Sr$_2$WO$_5$ [C2/c] by r2SCAN shifted to the HSE06 gap -> direct absorption edge (α = 1 μm⁻¹) 4.54 eV, calculated excess of the optical onset over the energy gap 0.68 eV, direct absorption edge (α = 10 μm⁻¹) 4.87 eV, linear absorption coefficient (direct transitions, 589 nm) 0.00 per μm, ideal solar conversion efficiency of a 0.5 micron thick PV cell without phonon-assisted absorption 0.0 %